First-principles data

compound & system & method & remark & result \\
\hline
isolated neutral Sn–Hg atom pair & lowest electronic state located, positive if the negative end points away from Hg & scalar-relativistic r2SCAN & - & net electric dipole at a pair distance of 0.9 Å -1.32 D; net electric dipole at a pair distance of 1 Å -0.41 D; net electric dipole at a pair distance of 1.1 Å 0.35 D; net electric dipole at a pair distance of 1.2 Å -0.61 D; net electric dipole at a pair distance of 1.3 Å -0.56 D; net electric dipole at a pair distance of 1.4 Å -0.11 D \\
amorphous In-Ga-Zn oxide (In:Ga:Zn = 2:1:1) & In atom (bonded to 5 O at 2.06 to 2.23 Å), defect-free, quenched sample 7 & r2SCAN with semicore states & such values missed their lab check, which had only other elements; a learned potential made the glass & ¹¹⁵In quadrupolar coupling constant C_Q 168 MHz \\
isolated neutral F–Bi atom pair & lowest-energy electronic solution found, classical scattering integral over the repulsive part of the pair potential, energy as E$_{CM}$ & scalar-relativistic r2SCAN & not checked against measurements & cross section for momentum transfer at an energy of 100 eV 3.56 Å²; cross section for momentum transfer at an energy of 300 eV 2.18 Å²; cross section for momentum transfer at an energy of 1000 eV 1.11 Å²; cross section for momentum transfer at an energy of 3000 eV 0.542 Å² \\
the fifth transition state in the aqueous cleavage of the Ge-O bond of Ge(OH)F2-OGe(OH)3 (a cluster model of GeO2) by water & 3 further explicit waters, in pure water, associative path; at this point: Ge-O breaks & B3LYP-D4/C-PCM & - & internuclear distance of the scissile Ge–O bond to the leaving group 2.779 Å; absolute value of the imaginary frequency 47 1/cm \\